| formula | symmetry | case | functional | result |
|---|---|---|---|---|
| ordered Hg0.5Zn0.5S | Cm | +1.6% biaxial strain in (001), no Poisson relaxation | DFT-PBE | electron effective mass 0.06 m_e |
| AlScLu2O6 | P4/mmm | - | MACE-MPA-0 (machine-learned potential) | volume 11.2 Å³/atom |